formula; space group; theory; theoretical energy difference ΔE (absorption onset minus band gap) [eV]; direct absorption onset at α = 10 μm⁻¹ [eV]; direct optical absorption coefficient α at λ = 589 nm [per μm]; maximum theoretical PV efficiency for a 0.5-micrometer-thick absorber (direct absorption only) [%]
mercury iron plutonium oxide (HgFePuO6); P-31c, #163; r²SCAN+U shifted to the HSE06 gap; 0.19; 2.53; 0.062; 17.2
Ca2SbF; Cmce, #64; r²SCAN+rVV10 shifted to the HSE06 gap; 0.24; 2.59; 3.4; 23.0
Rb3Sc3US8; R-3m; r²SCAN+rVV10 shifted to the HSE06 gap; 0.02; 4.27; 0.00; 13.0
Tl4Ce3NpS8; R-3m; r²SCAN+rVV10 shifted to the HSE06 gap; 0.08; 3.28; 0.00; 11.6
Pb2SiSe4; P21/c; r²SCAN+rVV10 shifted to the HSE06 gap; 0.30; 2.88; 0.00; 11.8
TlGdSeS; R3m, #160; r²SCAN+rVV10 shifted to the HSE06 gap; 0.90; 3.38; 0.0077; 5.2
silver copper fluoride (Ag6CuF8); C2/m, #12; r²SCAN shifted to the HSE06 gap; 0.87; 3.66; 0.00; 5.9
YPTeS3; P-1; r²SCAN+rVV10 shifted to the HSE06 gap; 0.14; 2.78; 3.2; 24.5